We ran r2SCAN+rVV10 on Pt2IrO6 [C2/m] and found that its bulk modulus is 97 GPa.

We ran r2SCAN+U on FeCaBaF₇ [P2/c] and found that its bulk modulus is 64 GPa.

When MgN₃O₉ [Cc] is calculated with r2SCAN, the bulk modulus is 9 GPa.

We ran r2SCAN on GaTaRh₂ [I4/mmm] and found that its bulk modulus is 243 GPa.

We ran r2SCAN+rVV10 on TaTe₃ [Cmcm] and found that its bulk modulus is 42 GPa.

When GaZn₇Ag₄ [P-3m1] is calculated with r2SCAN, the bulk modulus is 95 GPa.

We ran r2SCAN on Pt2In3 [P-3m1] and found that its bulk modulus is 128 GPa.

We ran r2SCAN on ZnAgF₅ [P-1] and found that its bulk modulus is 25 GPa.

We ran r2SCAN on SnAlAu₄Mg₂ [R-3m] and found that its bulk modulus is 92 GPa.

We ran r2SCAN on SnInAu₆ [I4/mmm] and found that its bulk modulus is 112 GPa.

When Sr₈Sb₅S [I-4] is calculated with r2SCAN+rVV10, the bulk modulus is 35 GPa.

We ran r2SCAN on Ru₃MnSc₄ [I4/mmm] and found that its bulk modulus is 127 GPa.

When Au2BiSb [R-3m] is calculated with r2SCAN+rVV10, the bulk modulus is 93 GPa.

When SnPtO₄ [Cmmm] is calculated with r2SCAN, the bulk modulus is 227 GPa.

We ran r2SCAN+rVV10 on Ba2CaAg3Bi4 [P-4m2] and found that its bulk modulus is 46 GPa.

When ZnAuHf₄C₂ [P-6m2] is calculated with r2SCAN, the bulk modulus is 148 GPa.

When RbAg2IBr2 [P21/m] is calculated with r2SCAN+rVV10, the bulk modulus is 14 GPa.

We ran r2SCAN+U on MgMo2O4 [Fd-3m] and found that its bulk modulus is 158 GPa.

We ran r2SCAN on Co₃Fe [I4/mmm] and found that its bulk modulus is 203 GPa.

We ran r2SCAN on Al₂Cu₂Y [I4/mmm] and found that its bulk modulus is 103 GPa.

When Cs₃P₇ [P4₁] is calculated with r2SCAN+rVV10, the bulk modulus is 14 GPa.

We ran r2SCAN on Be₂₂Mo [Fd-3m] and found that its bulk modulus is 134 GPa.

When Ba(O2)3 [C2/c] is calculated with r2SCAN, the bulk modulus is 25 GPa.

When Zr2TaIr3 [Immm] is calculated with r2SCAN, the bulk modulus is 222 GPa.